Relaxed structures from a DFT study of interstitial H near the interface of Al2O3 on 4H-SiC(0001)

They can include metastable forms and reference structures, such as a clean host or a free molecule. Learned potentials proposed many of the starting structures, and made any amorphous part.

A periodic cell (Al50C75H5O81Si75, charge -1), relaxed in r2SCAN:
286
Lattice="11.0974 0 0 -0.4268 11.0892 0 0.2194 0.2714 24.2736" pbc="T T T"
C 8.127 0.806 0.058
C 10.314 3.086 0.214
C 7.306 3.773 0.204
C 4.257 4.445 0.178
C 6.469 6.666 0.221
C 0.435 8.214 0.209
C 8.669 8.918 0.239
C 5.559 9.633 0.162
C 0.038 0.096 0.283
C 5.151 1.534 0.313
C 3.411 7.512 0.319
C 2.578 10.485 0.289
C 2.186 2.337 0.394
C 1.28 5.244 0.379
C 9.449 5.994 0.43
Si 6.462 0.274 0.776
Si 8.58 2.518 0.752
Si 5.597 3.283 0.823
Si 4.725 6.193 0.769
Si 6.874 8.412 0.768
Si 8.962 10.701 0.8
Si 0.435 1.842 0.887
Si 7.717 5.465 0.9
Si 1.689 7.02 0.884
Si 3.91 9.214 0.905
Si 0.859 9.906 0.88
Si 3.476 1.08 0.985
Si 2.62 4.059 1.006
Si 10.688 4.747 1.045
Si 9.905 7.712 0.978
C 6.452 0.301 2.713
C 8.584 2.523 2.707
C 5.591 3.276 2.741
C 4.724 6.227 2.712
C 6.893 8.445 2.701
C 9.005 10.675 2.726
C 3.459 1.064 2.83
C 0.473 1.807 2.781
C 7.719 5.479 2.788
C 1.732 6.969 2.789
C 9.869 7.713 2.837
C 3.878 9.208 2.782
C 0.902 9.93 2.775
C 2.603 4.029 2.852
C 10.704 4.745 2.879
Si 6.878 2.03 3.349
Si 1.742 0.562 3.414
Si 9.849 1.304 3.378
Si 3.903 2.794 3.429
Si 8.981 4.235 3.419
Si 6.007 4.999 3.384
Si 3.034 5.763 3.416
Si 8.147 7.212 3.397
Si 5.175 7.952 3.352
Si 2.173 8.696 3.41
Si 10.281 9.45 3.402
Si 7.302 10.169 3.358
Si 4.332 10.915 3.407
Si 0.895 3.514 3.457
Si 0.043 6.482 3.459
C 1.749 0.558 5.304
C 9.857 1.302 5.286
C 6.871 2.032 5.266
C 3.892 2.781 5.315
C 0.901 3.512 5.334
C 8.995 4.245 5.311
C 6.01 4.998 5.285
C 3.034 5.744 5.311
C 0.044 6.473 5.336
C 8.147 7.213 5.294
C 5.168 7.95 5.267
C 2.178 8.689 5.305
C 10.286 9.443 5.296
C 7.3 10.164 5.268
C 4.317 10.909 5.297
Si 6.451 0.307 5.905
Si 3.46 1.05 5.921
Si 0.467 1.784 5.931
Si 8.568 2.523 5.919
Si 5.604 3.271 5.915
Si 2.611 4.013 5.936
Si 10.708 4.743 5.941
Si 7.718 5.487 5.918
Si 4.743 6.231 5.921
Si 1.754 6.966 5.942
Si 9.854 7.714 5.922
Si 6.869 8.444 5.911
Si 3.89 9.181 5.917
Si 0.897 9.92 5.925
Si 9.001 10.666 5.91
C 6.442 0.3 7.793
C 3.459 1.047 7.805
C 0.474 1.778 7.816
C 8.566 2.522 7.811
C 5.606 3.272 7.804
C 2.611 4.005 7.822
C 10.711 4.738 7.824
C 7.729 5.49 7.803
C 4.744 6.227 7.813
C 1.754 6.952 7.827
C 9.858 7.71 7.8
C 6.866 8.44 7.802
C 3.886 9.178 7.813
C 0.902 9.907 7.81
C 9.001 10.663 7.798
Si 8.136 0.792 8.435
Si 5.173 1.543 8.421
Si 2.187 2.278 8.444
Si 10.277 3.003 8.434
Si 4.323 4.498 8.441
Si 9.434 5.989 8.441
Si 0.468 8.18 8.446
Si 8.572 8.936 8.435
Si 2.605 10.414 8.446
Si 10.717 11.135 8.432
Si 7.306 3.779 8.454
Si 1.324 5.226 8.459
Si 6.454 6.713 8.453
Si 3.461 7.452 8.453
Si 5.593 9.666 8.455
C 8.117 0.782 10.331
C 5.172 1.551 10.292
C 10.266 2.986 10.314
C 4.323 4.488 10.339
C 9.45 6 10.312
C 6.46 6.705 10.339
C 0.477 8.163 10.338
C 8.569 8.938 10.313
C 2.606 10.42 10.349
C 10.723 11.116 10.316
C 2.194 2.279 10.354
C 7.313 3.795 10.373
C 1.323 5.204 10.366
C 3.452 7.443 10.35
C 5.584 9.657 10.362
Si 0.47 1.762 10.902
Si 8.55 2.502 10.898
Si 5.612 3.263 10.934
Si 10.682 4.725 10.943
Si 4.758 6.221 10.948
Si 0.904 9.88 10.948
Si 8.993 10.654 10.909
Si 6.403 0.297 10.975
Si 3.484 1.059 10.951
Si 2.62 4.001 10.951
Si 7.779 5.54 11.032
Si 1.746 6.921 10.965
Si 9.853 7.72 10.955
Si 6.87 8.423 10.998
Si 3.876 9.165 10.955
H 0.501 1.716 12.376
H 4.727 6.194 12.44
O 10.564 4.654 12.525
O 9.07 10.727 12.542
O 6.189 0.36 12.608
O 3.626 1.136 12.624
O 8.43 2.439 12.558
O 5.59 3.173 12.605
O 2.77 4.005 12.632
O 1.826 6.873 12.625
O 9.747 7.885 12.607
O 6.911 8.284 12.596
O 3.769 9.253 12.604
O 0.891 9.678 12.59
O 7.989 5.7 12.66
Al 4.261 10.824 13.485
Al 3.98 2.856 13.578
Al 8.11 7.412 13.557
Al 6.896 2.329 13.745
Al 9.342 4.085 13.66
Al 2.008 8.472 13.674
Al 10.177 9.415 13.69
Al 9.573 1.027 13.76
Al 2.563 5.399 13.94
O 10.325 2.606 14.134
O 10.505 11.109 14.395
O 7.965 1.004 14.6
O 5.119 1.882 14.628
O 7.722 3.749 14.58
O 8.703 8.887 14.607
O 2.725 10.142 14.581
O 3.936 4.352 14.741
O 2.894 7.06 14.715
O 2.06 1.705 14.827
O 0.472 8.723 14.754
O 1.258 4.546 14.943
Al 1.122 11.073 14.858
Al 0.709 2.8 15.049
O 9.752 5.206 15.04
O 5.184 10.396 15.105
O 7.62 6.794 15.23
Al 7.926 5.104 15.742
Al 6.692 11.146 15.774
Al 0.123 5.48 15.967
Al 3.849 9.577 16.046
Al 8.158 8.354 16.216
Al 4.748 1.363 16.264
Al 4.456 4.364 16.43
Al 2.848 7.136 16.478
O 10.989 2.354 16.624
O 0.979 6.867 16.609
Al 0.387 8.598 16.583
O 0.627 10.678 16.59
O 6.245 4.337 16.775
O 4.541 7.968 16.817
O 2.318 8.856 16.79
O 6.407 1.349 16.884
O 7.377 9.973 16.878
O 3.506 11.08 17.002
O 4.056 2.748 17.15
O 9.722 8.456 17.123
O 3.259 5.504 17.248
O 8.9 5.05 17.312
Al 0.284 0.927 17.579
O 0.348 4.669 17.6
Al 10.045 3.539 17.739
O 7.304 7.409 17.701
Al 6.839 2.889 17.759
Al 1.958 10.4 17.833
O 8.544 2.607 18.073
Al 5.643 7.747 18.199
O 1.902 1.046 18.382
Al 1.875 5.133 18.383
Al 8.645 6.443 18.372
O 9.712 11.18 18.531
Al 3.309 2.097 18.622
O 0.595 9.061 18.59
Al 7.145 10.262 18.666
Al 9.913 9.084 18.95
O 5.562 9.444 18.883
O 10.661 2.579 19.211
O 2.374 3.535 19.187
O 2.78 9.849 19.266
Al 9.165 1.417 19.386
O 6.119 3.411 19.387
O 9.845 7.221 19.395
O 7.454 0.746 19.479
O 4.597 1.162 19.523
O 5.368 6.433 19.507
O 1.657 6.393 19.615
O 8.206 9.239 19.575
Al 4.33 10.456 19.666
O 8.144 5.486 19.778
Al 1.754 8.401 19.831
Al 6.484 5.066 19.963
Al 1.015 2.839 20.122
Al 5.909 2.022 20.642
O 3.222 7.96 20.722
Al 9.479 6.311 20.921
O 10.202 9.688 20.923
O 1.505 1.367 21.036
Al 4.441 6.85 21.052
O 9.582 1.111 21.183
O 0.707 4.194 21.182
Al 1.552 5.843 21.39
Al 8.538 9.161 21.38
O 4.422 10.145 21.393
Al 11.123 0.254 21.493
O 1.346 9.227 21.495
O 4.359 2.604 21.626
O 7.434 2.628 21.625
O 3.428 5.435 21.582
O -0.001 6.91 21.695
O 8.3 7.393 21.708
H 6.177 0.837 21.814
O 6.455 5.21 21.794
O 5.693 7.878 21.856
O 9.338 4.805 22.047
O 7.303 10.258 21.954
Al 2.952 1.439 22.145
Al 2.995 9.275 22.066
Al 8.04 0.973 22.227
Al 5.74 9.631 22.449
Al 7.744 4.085 22.512
Al 0.019 8.564 22.516
Al 3.898 4.066 22.632
Al 6.878 6.828 22.561
Al 10.896 4.216 22.734
O 2.796 10.967 23.05
O 0.45 0.379 23.137
O 9.398 9.147 23.108
O 2.555 2.822 23.194
O 1.246 5.287 23.215
O 3.464 8.007 23.175
H 5.344 1.772 23.493
H 9.719 6.308 23.617

A periodic cell (Al50C75H5O81Si75, charge -1), relaxed in r2SCAN:
286
Lattice="11.0974 0 0 -0.4268 11.0892 0 0.2194 0.2714 24.2736" pbc="T T T"
C 8.176 0.761 0.116
C 10.327 3.039 0.212
C 7.319 3.71 0.23
C 4.28 4.411 0.178
C 6.487 6.623 0.219
C 3.427 7.493 0.242
C 0.431 8.174 0.195
C 8.675 8.879 0.248
C 5.581 9.595 0.16
C 2.587 10.45 0.243
C 0.053 0.056 0.288
C 5.176 1.487 0.312
C 2.211 2.306 0.372
C 1.288 5.199 0.359
C 9.456 5.946 0.422
Si 4.737 6.164 0.747
Si 6.482 0.231 0.791
Si 8.608 2.482 0.792
Si 5.607 3.239 0.839
Si 1.7 6.985 0.838
Si 6.888 8.37 0.777
Si 8.995 10.648 0.847
Si 0.457 1.805 0.88
Si 7.73 5.417 0.902
Si 3.917 9.182 0.876
Si 0.873 9.865 0.86
Si 3.489 1.041 0.963
Si 2.634 4.025 0.996
Si 10.7 4.704 1.033
Si 9.91 7.667 0.977
C 6.465 0.267 2.718
C 8.599 2.49 2.726
C 5.599 3.241 2.748
C 4.731 6.201 2.695
C 6.902 8.411 2.705
C 9.019 10.637 2.75
C 3.468 1.028 2.813
C 0.488 1.773 2.776
C 2.614 3.997 2.843
C 7.729 5.444 2.788
C 1.749 6.939 2.756
C 9.878 7.678 2.834
C 3.885 9.178 2.759
C 0.913 9.897 2.76
C 10.714 4.71 2.87
Si 5.18 7.923 3.348
Si 1.754 0.529 3.41
Si 9.866 1.272 3.392
Si 6.888 1.999 3.362
Si 3.908 2.76 3.428
Si 8.993 4.206 3.428
Si 6.012 4.97 3.382
Si 3.043 5.733 3.405
Si 0.058 6.449 3.448
Si 8.155 7.178 3.401
Si 2.184 8.664 3.397
Si 10.297 9.413 3.408
Si 7.311 10.134 3.372
Si 4.339 10.882 3.403
Si 0.905 3.483 3.454
C 1.756 0.531 5.302
C 9.866 1.276 5.293
C 6.878 2.005 5.274
C 3.897 2.752 5.313
C 0.907 3.486 5.33
C 9.002 4.22 5.316
C 6.014 4.973 5.284
C 3.041 5.719 5.301
C 0.054 6.447 5.327
C 8.153 7.188 5.295
C 5.172 7.927 5.264
C 2.184 8.664 5.295
C 10.296 9.416 5.299
C 7.305 10.138 5.276
C 4.321 10.883 5.294
Si 6.454 0.28 5.916
Si 3.466 1.024 5.928
Si 0.475 1.76 5.936
Si 8.576 2.496 5.929
Si 5.608 3.246 5.92
Si 2.616 3.99 5.934
Si 10.716 4.718 5.944
Si 7.723 5.463 5.922
Si 4.746 6.209 5.922
Si 1.762 6.942 5.939
Si 9.863 7.687 5.924
Si 6.873 8.419 5.919
Si 3.893 9.156 5.921
Si 0.906 9.895 5.93
Si 9.007 10.641 5.919
C 6.44 0.277 7.803
C 3.462 1.029 7.813
C 0.477 1.762 7.819
C 8.568 2.498 7.82
C 5.609 3.251 7.808
C 2.614 3.989 7.817
C 10.715 4.719 7.825
C 7.732 5.47 7.803
C 4.746 6.21 7.813
C 1.759 6.935 7.821
C 9.861 7.692 7.8
C 6.867 8.42 7.81
C 3.884 9.161 7.819
C 0.906 9.89 7.816
C 9.001 10.644 7.804
Si 5.175 1.522 8.438
Si 2.188 2.264 8.449
Si 10.278 2.986 8.446
Si 4.325 4.482 8.441
Si 9.437 5.972 8.442
Si 8.575 8.918 8.444
Si 10.717 11.119 8.437
Si 8.13 0.769 8.454
Si 7.311 3.76 8.458
Si 1.329 5.213 8.46
Si 6.458 6.692 8.46
Si 3.462 7.437 8.462
Si 0.473 8.159 8.45
Si 5.589 9.645 8.471
Si 2.606 10.399 8.465
C 5.172 1.538 10.311
C 10.26 2.976 10.331
C 4.324 4.478 10.332
C 9.453 5.99 10.309
C 6.467 6.686 10.349
C 0.48 8.146 10.338
C 8.569 8.929 10.321
C 10.715 11.11 10.315
C 8.096 0.761 10.353
C 2.188 2.278 10.354
C 7.319 3.784 10.37
C 1.326 5.202 10.36
C 3.452 7.433 10.359
C 5.572 9.633 10.378
C 2.599 10.416 10.376
Si 0.469 1.752 10.909
Si 8.537 2.483 10.915
Si 5.618 3.259 10.928
Si 10.692 4.723 10.943
Si 8.988 10.65 10.926
Si 6.373 0.264 11.03
Si 3.477 1.072 10.975
Si 2.618 4.002 10.954
Si 7.792 5.522 11.037
Si 4.76 6.207 10.952
Si 1.75 6.913 10.99
Si 9.856 7.712 10.963
Si 6.871 8.409 11.003
Si 3.863 9.152 10.989
Si 0.884 9.867 10.951
H 0.501 1.707 12.383
H 4.733 6.18 12.442
O 10.604 4.703 12.527
O 3.608 1.213 12.637
O 8.397 2.41 12.569
O 5.614 3.223 12.591
O 2.764 4.048 12.626
O 1.853 6.877 12.649
O 9.748 7.889 12.61
O 6.919 8.27 12.6
O 3.721 9.232 12.642
O 0.811 9.652 12.579
O 9.075 10.753 12.557
O 6.094 0.262 12.654
O 8.041 5.672 12.671
Al 3.991 2.953 13.566
Al 8.147 7.455 13.562
Al 4.126 10.827 13.558
Al 9.351 4.236 13.673
Al 2.047 8.598 13.734
Al 10.222 9.465 13.693
Al 9.561 1.099 13.752
Al 6.901 2.418 13.79
Al 2.568 5.526 13.922
O 10.298 2.705 14.123
O 10.518 11.192 14.394
O 2.586 10.313 14.475
O 7.956 1.045 14.628
O 5.155 2.023 14.614
O 7.753 3.823 14.603
O 8.741 8.924 14.614
O 3.954 4.484 14.696
O 2.915 7.176 14.743
O 0.47 8.733 14.793
O 2.042 1.866 14.861
O 1.265 4.671 14.946
Al 1.13 11.242 14.889
Al 0.681 2.939 15.033
O 9.773 5.355 15.061
O 7.594 6.854 15.206
O 5.045 10.603 15.374
Al 7.901 5.185 15.758
Al 6.705 11.234 15.855
Al 0.167 5.62 15.981
Al 4.754 1.409 16.203
Al 8.162 8.384 16.211
Al 4.46 4.477 16.386
Al 2.942 7.276 16.499
O 10.947 2.441 16.602
Al 0.362 8.676 16.595
O 0.584 10.73 16.606
O 1.057 6.995 16.677
O 6.263 4.472 16.751
Al 4.221 9.722 16.781
O 6.409 1.474 16.877
O 7.359 9.968 16.903
O 4.679 7.903 16.978
O 2.539 9.014 16.969
O 3.684 0.34 17.111
O 4.104 2.872 17.071
O 9.718 8.484 17.136
O 3.27 5.593 17.239
O 8.887 5.014 17.316
Al 0.182 0.992 17.536
O 0.33 4.771 17.61
Al 6.867 3 17.671
Al 10.033 3.578 17.742
O 7.403 7.319 17.674
Al 1.847 10.517 17.905
O 8.53 2.58 18.055
Al 5.772 7.483 18.295
O 5.147 10.22 18.27
O 1.708 1.201 18.449
Al 3.26 2.099 18.41
Al 1.896 5.198 18.37
Al 8.736 6.424 18.37
O 9.681 11.21 18.529
O 0.593 9.086 18.565
Al 6.905 10.187 18.701
Al 9.885 9.137 18.935
O 2.388 3.578 19.106
O 10.595 2.627 19.222
Al 9.107 1.406 19.374
O 6.242 3.419 19.357
O 9.842 7.271 19.432
H 6.048 8.583 19.425
O 4.485 1.342 19.549
O 5.355 6.207 19.543
O 2.565 10.141 19.477
O 7.315 0.761 19.596
O 8.2 9.375 19.596
Al 4.187 10.663 19.645
O 1.693 6.438 19.675
O 8.209 5.465 19.78
Al 1.788 8.403 19.793
Al 1.051 2.779 20
Al 6.564 5.016 20.008
Al 5.94 2.035 20.451
O 3.448 8.142 20.472
Al 9.458 6.274 20.932
Al 4.429 6.859 20.995
O 10.245 9.69 20.953
O 1.515 1.367 21.056
O 0.727 4.122 21.148
O 9.609 1.127 21.184
Al 1.506 5.775 21.402
Al 8.537 9.175 21.379
O 4.569 10.312 21.353
Al 11.161 0.27 21.48
O 1.4 8.955 21.51
O 3.415 5.48 21.614
O 4.473 2.581 21.669
O 11.02 6.796 21.745
O 8.282 7.382 21.692
O 7.226 2.317 21.808
O 6.515 5.096 21.821
O 5.716 7.814 21.855
O 9.287 4.649 22.031
Al 3.053 9.324 21.954
O 7.282 10.315 21.982
Al 3.006 1.459 22.09
Al 8.261 0.906 22.366
Al 7.707 3.913 22.549
Al 0.002 8.489 22.512
Al 5.756 9.55 22.457
Al 3.938 4.068 22.622
Al 6.898 6.753 22.564
Al 10.889 4.126 22.696
O 2.784 10.95 22.981
O 0.382 0.324 23.139
O 3.542 8.078 23.093
O 9.375 9.113 23.109
O 2.595 2.808 23.174
O 1.238 5.212 23.205
H 5.37 1.762 23.492
H 9.729 6.253 23.608

A periodic cell (Al50C75H5O81Si75, charge -1), relaxed in r2SCAN:
286
Lattice="11.0974 0 0 -0.4268 11.0892 0 0.2194 0.2714 24.2736" pbc="T T T"
C 8.177 0.769 0.149
C 10.331 3.083 0.223
C 7.306 3.717 0.247
C 4.278 4.426 0.17
C 6.487 6.644 0.198
C 0.457 8.199 0.172
C 5.598 9.595 0.241
C 0.032 0.095 0.307
C 5.175 1.482 0.304
C 3.468 7.51 0.286
C 8.688 8.894 0.292
C 2.636 10.337 0.254
C 2.22 2.302 0.354
C 1.299 5.23 0.394
C 9.462 5.966 0.439
Si 6.486 0.238 0.813
Si 8.611 2.496 0.799
Si 5.593 3.233 0.839
Si 4.745 6.175 0.762
Si 6.896 8.383 0.813
Si 0.923 9.902 0.841
Si 3.474 0.952 0.879
Si 0.46 1.833 0.877
Si 7.728 5.43 0.896
Si 1.73 7.009 0.852
Si 9.003 10.668 0.899
Si 2.639 4.02 0.995
Si 9.933 7.685 0.985
Si 3.919 9.197 0.969
Si 10.71 4.728 1.064
C 6.463 0.278 2.744
C 8.601 2.502 2.74
C 4.74 6.203 2.713
C 6.909 8.409 2.74
C 3.466 1.027 2.782
C 0.488 1.789 2.783
C 5.595 3.244 2.753
C 2.615 4.004 2.847
C 7.729 5.454 2.792
C 1.758 6.959 2.774
C 9.891 7.688 2.847
C 3.906 9.171 2.837
C 0.895 9.909 2.768
C 9.006 10.642 2.793
C 10.718 4.727 2.896
Si 1.758 0.537 3.401
Si 9.868 1.283 3.403
Si 6.888 2.007 3.368
Si 3.903 2.749 3.414
Si 8.994 4.217 3.436
Si 6.014 4.971 3.388
Si 3.049 5.74 3.411
Si 8.166 7.183 3.414
Si 5.189 7.922 3.384
Si 2.184 8.684 3.415
Si 10.299 9.425 3.425
Si 7.304 10.14 3.397
Si 4.333 10.895 3.416
Si 0.909 3.492 3.462
Si 0.068 6.465 3.463
C 1.756 0.539 5.307
C 9.867 1.286 5.31
C 6.88 2.015 5.287
C 3.897 2.757 5.314
C 0.909 3.495 5.344
C 9.004 4.231 5.329
C 6.018 4.978 5.297
C 3.043 5.727 5.315
C 0.059 6.458 5.346
C 8.161 7.193 5.315
C 5.18 7.926 5.298
C 2.182 8.673 5.318
C 10.295 9.422 5.321
C 7.302 10.143 5.303
C 4.321 10.896 5.314
Si 6.453 0.29 5.924
Si 3.464 1.033 5.93
Si 0.479 1.766 5.941
Si 8.576 2.508 5.936
Si 5.607 3.252 5.922
Si 2.62 3.995 5.939
Si 7.726 5.47 5.935
Si 4.75 6.212 5.936
Si 9.867 7.695 5.941
Si 6.878 8.423 5.936
Si 3.897 9.165 5.928
Si 0.905 9.905 5.939
Si 9.008 10.648 5.93
Si 10.718 4.728 5.952
Si 1.764 6.951 5.952
C 6.444 0.289 7.816
C 3.461 1.036 7.82
C 0.479 1.767 7.832
C 8.57 2.511 7.832
C 5.608 3.261 7.819
C 2.615 3.994 7.832
C 10.715 4.729 7.84
C 7.732 5.479 7.825
C 4.748 6.213 7.833
C 1.759 6.942 7.843
C 9.863 7.698 7.824
C 6.872 8.426 7.831
C 3.889 9.167 7.832
C 0.906 9.897 7.83
C 9.005 10.65 7.822
Si 5.173 1.533 8.435
Si 10.282 2.995 8.449
Si 10.721 11.125 8.45
Si 8.139 0.781 8.453
Si 2.19 2.268 8.456
Si 7.308 3.77 8.472
Si 4.325 4.487 8.454
Si 1.328 5.216 8.469
Si 9.436 5.979 8.463
Si 6.457 6.701 8.477
Si 3.464 7.442 8.467
Si 0.472 8.17 8.466
Si 8.576 8.925 8.46
Si 5.596 9.655 8.474
Si 2.608 10.405 8.462
C 5.17 1.547 10.31
C 10.267 2.984 10.334
C 9.449 5.997 10.342
C 8.568 8.934 10.344
C 10.722 11.113 10.339
C 8.116 0.778 10.352
C 2.193 2.275 10.371
C 7.314 3.794 10.398
C 4.322 4.482 10.353
C 1.323 5.199 10.379
C 6.46 6.7 10.371
C 3.451 7.437 10.369
C 0.476 8.158 10.366
C 5.582 9.652 10.387
C 2.604 10.417 10.37
Si 0.469 1.759 10.919
Si 8.551 2.499 10.913
Si 5.61 3.26 10.945
Si 8.992 10.653 10.934
Si 6.401 0.295 10.992
Si 3.482 1.058 10.967
Si 2.618 3.997 10.963
Si 10.684 4.723 10.962
Si 4.755 6.213 10.966
Si 1.746 6.914 10.981
Si 9.851 7.719 10.991
Si 6.869 8.421 11.027
Si 3.872 9.16 10.972
Si 0.902 9.877 10.969
Si 7.779 5.541 11.067
H 0.492 1.72 12.396
O 10.571 4.666 12.547
H 4.715 6.183 12.459
O 6.179 0.366 12.626
O 3.619 1.143 12.646
O 8.435 2.438 12.576
O 5.585 3.183 12.62
O 2.761 4.012 12.645
O 1.825 6.865 12.646
O 9.735 7.901 12.647
O 6.904 8.291 12.629
O 3.751 9.251 12.624
O 0.881 9.681 12.617
O 9.068 10.739 12.571
O 7.996 5.713 12.706
Al 4.246 10.826 13.488
Al 3.973 2.882 13.592
Al 8.1 7.448 13.613
Al 6.889 2.355 13.749
Al 9.332 4.137 13.68
Al 2.004 8.491 13.69
Al 10.171 9.435 13.723
Al 9.565 1.065 13.767
Al 2.553 5.438 13.934
O 10.308 2.648 14.176
O 10.502 11.14 14.419
O 7.952 1.042 14.614
O 7.709 3.781 14.582
O 2.707 10.163 14.597
O 5.104 1.927 14.664
O 3.909 4.388 14.749
O 2.891 7.102 14.726
O 8.696 8.915 14.66
O 0.461 8.717 14.788
O 2.053 1.74 14.861
Al 1.123 11.107 14.871
O 1.243 4.593 14.953
Al 0.704 2.843 15.072
O 9.718 5.276 15.064
O 5.17 10.412 15.095
O 7.571 6.862 15.329
Al 7.846 5.141 15.736
Al 6.65 11.186 15.757
Al 0.114 5.55 15.95
Al 3.849 9.624 16.063
Al 4.687 1.418 16.293
Al 8.131 8.431 16.286
Al 4.415 4.413 16.441
Al 2.896 7.2 16.484
Al 0.405 8.632 16.622
O 0.619 10.681 16.604
O 11.001 2.408 16.66
O 6.205 4.355 16.72
O 1.017 6.89 16.665
O 4.569 8.046 16.811
O 2.337 8.9 16.842
O 6.349 1.343 16.907
O 7.367 10.068 16.905
O 3.471 11.121 17.007
O 4.024 2.805 17.195
O 9.717 8.512 17.174
O 8.759 5.058 17.314
O 3.255 5.577 17.252
Al 0.258 0.932 17.541
O 0.238 4.766 17.596
Al 6.84 2.919 17.662
Al 9.95 3.591 17.688
O 8.515 2.53 17.912
Al 1.957 10.466 17.871
O 7.244 7.582 17.95
Al 1.792 5.304 18.329
O 1.851 1.11 18.362
Al 8.567 6.431 18.394
Al 5.335 7.832 18.427
O 0.647 9.027 18.59
Al 7.04 10.476 18.632
O 9.7 11.253 18.561
Al 3.203 2.197 18.65
Al 10.019 9.05 19.005
O 5.538 9.633 18.97
O 2.262 3.681 19.113
H 7.774 8.498 19.178
O 10.433 2.828 19.262
O 6.209 3.399 19.332
Al 9.173 1.494 19.414
O 9.735 7.262 19.425
O 2.629 10.054 19.425
O 5.49 6.267 19.5
O 7.387 0.886 19.563
O 4.541 1.195 19.554
O 1.618 6.495 19.649
O 3.759 7.906 19.605
O 8.181 9.339 19.575
Al 1.987 8.361 19.729
O 8.21 5.394 19.79
Al 4.222 10.466 19.852
Al 0.817 3.194 20.042
Al 6.552 5 19.995
Al 5.907 2.059 20.48
Al 4.407 6.877 20.849
Al 9.383 6.249 20.948
O 1.264 1.827 20.962
O 10.341 9.622 21.001
O 9.634 1.027 21.145
O 0.571 4.475 21.151
Al 0.301 0.338 21.532
O 4.357 2.696 21.519
Al 1.448 6.072 21.455
Al 8.561 9.194 21.543
O 3.374 5.61 21.597
O 8.197 7.41 21.64
O 1.717 8.423 21.55
O 4.334 10.293 21.62
O 5.657 7.818 21.74
O 7.203 2.29 21.819
O 6.467 5.076 21.81
O 10.861 6.837 21.789
Al 2.8 1.615 21.866
O 1.773 11.04 21.946
O 7.204 10.282 21.988
O 9.204 4.681 22.078
Al 8.323 0.869 22.39
Al 6.818 6.759 22.526
Al 0.043 8.472 22.462
Al 7.654 3.901 22.574
Al 3.886 4.153 22.597
Al 5.606 9.476 22.566
Al 2.776 9.721 22.601
Al 10.843 4.292 22.746
O 11.018 0.466 23.194
O 2.589 2.837 23.154
O 1.241 5.325 23.23
O 3.705 8.245 23.165
O 9.372 9.074 23.154
H 5.387 1.742 23.481
H 9.729 6.297 23.626
